Computed values

compound; space group; functional; density [g/cm³]; mean distance to the nearest neighbour [Å]; lattice constant a [Å]; mean distance from the Pt site to its 4 nearest neighbours [Å]
AgCuPt; F-43m; GGA-PBEsol; 12.53; 2.508; 5.792; 2.508